Computed values

Sc6Ru4CuAu (space group I4/mmm) was studied in MS-B86bl, where its DOS near EF (about ±0.4 eV) equals 0.480 states/eV per atom. Within DFT-r2SCAN, WV₃Zr₂ (space group R-3m) is found to have a DOS near EF (about ±0.4 eV) of 1.368 states/eV per atom. The Ag_Zn defect (site 3 of 3) in Ga₃Zn₄CuLa₂ (space group C222) (1 out of 12) was studied in HSE03, where its DOS near EF (about ±0.4 eV) equals 0.383 states/eV per atom. Within DFT-r2SCAN, Cd substituting for In in Ca2Au3InAl4 (space group P-4m2) (1 in 4) is found to have a DOS near EF (about ±0.4 eV) of 0.391 states/eV per atom. Within DFT (LDA), Ni₄Pt₃Co₂ (space group C2/m) is found to have a DOS near EF (about ±0.4 eV) of 1.306 states/eV per atom, a spin polarisation of the electronic states near the Fermi level of -47.83 % and a maximum site-projected spin moment of 1.757 Bohr magnetons. Within DFT-HSE06, a neutral C interstitial in Ca2Zn3Ga4Sn (space group P-4m2) (30-atom cell) is found to have a DOS near EF (about ±0.4 eV) of 0.230 states/eV per atom. 1T-ZrTe2 (space group P-3m1) was studied in rVV10, where its DOS near EF (about ±0.4 eV) equals 0.337 states/eV per atom. Within r²SCAN+rVV10, Ga substituting for Ge (site 2 of 3) in Ca2Cu3AlGe4 (space group P-4m2) (25% Ga) is found to have a DOS near EF (about ±0.4 eV) of 0.280 states/eV per atom. Pd substituting for Co in VIrCoGa (space group F-43m) (1 in 8) was studied in r²SCAN+rVV10, where its DOS near EF (about ±0.4 eV) equals 0.442 states/eV per atom, its spin polarisation of the electronic states near the Fermi level equals 68.76 %, its total spin magnetic moment of the cell equals 17 Bohr magnetons and its maximum site-projected spin moment equals 1.682 Bohr magnetons. Within BEEF-vdW, the neutral Oᵢ defect in Ga₃Sr₄Ge (space group Pmm2) (32-atom supercell) is found to have a DOS near EF (about ±0.4 eV) of 0.608 states/eV per atom. SrAu6Ga4 (space group P-6m2) was studied in DFT-r2SCAN, where its DOS near EF (about ±0.4 eV) equals 0.319 states/eV per atom. Within TM, Al₄Pt₂RhRu (space group P4mm) is found to have a DOS near EF (about ±0.4 eV) of 0.285 states/eV per atom. Within DFT-r2SCAN, rock-salt TiO is found to have a DOS near EF (about ±0.4 eV) of 0.659 states/eV per atom. The In_Al defect in Al₂Rh₆B (space group Fm-3m) (1 out of 8) was studied in optB88-vdW, where its DOS near EF (about ±0.4 eV) equals 0.755 states/eV per atom. Within DFT-r2SCAN, a neutral Al-on-Au antisite (site 1 of 3) in Ba4Au3Al (space group Pmm2) (32-atom cell) is found to have a DOS near EF (about ±0.4 eV) of 0.781 states/eV per atom. Within DFT-PBEsol, the neutral V_Pd defect (site 1 of 4) in Cu₃Pd₇ (space group C2/m) (30-atom supercell) is found to have a DOS near EF (about ±0.4 eV) of 1.075 states/eV per atom.